Simulation summary

Tl2ICl (Amm2) by r2SCAN+rVV10 => V/N 35 Å³ per atom